We ran harmonic transition-state theory on rev-vdW-DF2 on Al(CH3O)I* → Al(CH3O)* + I* on the Al-terminated Al3Ta(110) surface (remark: this method missed its lab check on barriers; the surface itself rearranges) and found that its log10(k_f/s⁻¹) at 200 °C is 4.1, its log10(k_f/s⁻¹) at 300 °C is 5.6 and its log10(k_f/s⁻¹) at 400 °C is 6.6.
When gaseous WO(NMe2) (name: (dimethylamido)oxotungsten) is calculated with CCSD(T)//ωB97X-D3(BJ) (remark: not checked against measurements; spin-contaminated), the ionisation energy (vertical) is 7.67 eV.
We ran r2SCAN on a perfect crystal of fcc Cu (uniaxial extension normal to (210), 0 K, transverse dimensions held constant, no shearing, minimal periodic cell forbids slip, + = tension) and found that its axial stress at an applied strain of 0% is 0.0 GPa, its axial stress at an applied strain of 3% is 5.9 GPa, its axial stress at an applied strain of 6% is 10.5 GPa, its axial stress at an applied strain of 9% is 14.3 GPa, its axial stress at an applied strain of 12% is 17.1 GPa and its axial stress at an applied strain of 15% is 19.2 GPa.
When the reaction CH3C(O)O* → CH3CO* + O* on Ir(111) is calculated with harmonic transition-state theory on rev-vdW-DF2 (remark: this method missed its lab check on barriers), the log10(k_f/s⁻¹) at 200 °C is -1.8, the log10(k_f/s⁻¹) at 300 °C is 0.6, the log10(k_f/s⁻¹) at 400 °C is 2.4 and the log10 of the backward rate constant in site⁻¹ s⁻¹ at 300 °C and unit coverages is 3.5.
When the gas-phase ion-pair formation e⁻ + BEtCl → BEt⁺ (rearranged) + Cl⁻ + e⁻ is calculated with PBE0-D3(BJ)//ωB97X-D3(BJ) (remark: not checked against measurements), the E_th (thermochemical, 0 K) is 9.05 eV.
We ran r²SCAN+rVV10 on a stack of MoS2, WS2 and WS2 (bottom to top) in AbA BcB CbC stacking (stacking listed bottom to top, anions in uppercase, layers strained to a common in-plane lattice constant) (remark: not checked against measurements) and found that its zone-center VBM energy with the top-side vacuum level set to zero is -5.434 eV, its proportion of the valence-band-edge state localised in layer 1 from the bottom is 13 %, its proportion of the valence-band-edge state localised in layer 2 from the bottom is 61 %, its proportion of the valence-band-edge state localised in layer 3 from the bottom is 26 %, its conduction band minimum at K relative to the top vacuum level is -4.413 eV and its layer 1 contribution to the CBM (layers counted from the bottom) is 100 %.
We ran r2SCAN on substitutional N on the O site in m-HfO2 (O sublattice position coordinated by 3 Hf atoms, mean separation 2.08 Å, total spin magnetization 0 μB (charge state +3), 1 μB (charge state +2), metastable state of the +2 defect) (remark: one charge is never the lowest (negative U); a lower electronic state was found; the host also self-traps holes; such energies were too low in their lab check) and found that its vertical valence-band-to-defect transition energy, initial charge +3 is 4.30 eV.
We ran PBE0-D3(BJ)//ωB97X-D3(BJ) on the gas-phase ion-pair formation e⁻ + IrHCl → IrCl⁺ + H⁻ + e⁻ (remark: not checked against measurements) and found that its E_th (thermochemical, 0 K) is 11.23 eV.
When CH2OH* → CH2* + OH* on Si/Ti-terminated Ti5Si3(0001) is calculated with optB88-vdW//rev-vdW-DF2 (remark: not checked against measurements; the program warned about an electronic state; its magnetic state may differ from rev-vdW-DF2's), the reaction energy relative to isolated adsorbed species, without coadsorbate interactions is -2.10 eV.
When the aqueous cleavage of the Sn-O bond of Sn(OH)3-OSn(OH)3 (a cluster model of SnO2) by F⁻ (3 further explicit waters, etchant at 1 mol/L, an alternative to the lowest path found, a path on which the metal first binds the new group) is calculated with ωB97M-V/C-PCM//B3LYP-D4 (remark: this method missed its lab check; the metal has fewer neighbors than in many solids, so may react far more easily than its film; the metal may hold too few waters; ωB97M-V's barriers on metals are below measured ones; forms with a further bridge, which can be much lower, were left out), the ΔG‡ at 25 °C (maximum rise in G from the reactants or any prior minimum) is 58.5 kJ mol⁻¹.
We ran ωB97M-V/SMD//B3LYP-D4 with no outer waters on [WOF5]⁻(aq) (singlet state, octahedral geometry) and found that its W–F Wiberg bond index (min) is 0.47, its largest Wiberg index of any bond between tungsten and fluorine is 0.68 and its Wiberg bond index between tungsten and the oxo oxygen is 1.79.
We ran HSE06 on r²SCAN geometries on an O atom (neighbours Zn at 1.90 Å (which has 4 O), Zn at 2.05 Å (5 O), In at 2.11 Å (5 O); 2.38 Å from the defect) at interstitial H (charge 0; as H on metal; nearest metals Zn at 1.8 Å, Zn at 1.8 Å, Ga at 3.1 Å, In at 3.1 Å and Zn at 3.2 Å) in amorphous In-Ga-Zn oxide (In:Ga:Zn = 1:1:4) (remark: a learned potential made the glass; the structure isn't a minimum in HSE06; this form is never the stable one in HSE06) and found that its ¹⁷O Fermi contact term is -35.0 MHz, its smallest-magnitude principal component of the oxygen-17 hyperfine interaction is -2.0 MHz, its principal ¹⁷O hyperfine coupling constant of intermediate magnitude is -3.0 MHz and its ¹⁷O hyperfine tensor eigenvalue of greatest magnitude is -100 MHz.
When gaseous IrF3⁻ (quartet, anion of: iridium trifluoride) is calculated with B2GP-PLYP-D3(BJ)//ωB97X-D3(BJ) (remark: a ground state's spin is unsure), the electronic spin-state splitting E_doublet − E_quartet is 0.11 eV.
When the reaction NH* + O* → OH* + N* on Sc/Si-terminated ScSi(010) (axes c < a < b) is calculated with optB88-vdW//rev-vdW-DF2 (remark: not checked against measurements; the program warned about an electronic state), the reaction energy relative to isolated adsorbed species, without coadsorbate interactions is 0.22 eV.
We ran r2SCAN on F-43m InAs containing 2.8×10²⁰ cm⁻³ of Bi_As defects (1.56% of As sites) (periodic doping, neutral charge state, lattice vectors held at pristine r2SCAN+rVV10 values, SOC off) (remark: not checked against measurements) and found that its free-carrier-to-dopant ratio n_free/N_dop (carriers in host bands) is 0.00.
When the reaction SiHF3* → SiHF2* + F* on Si-terminated tetragonal MoSi2(112) is calculated with RPBE//rev-vdW-DF2 (remark: not checked against measurements), the reaction energy relative to isolated adsorbed species, without coadsorbate interactions is -0.79 eV.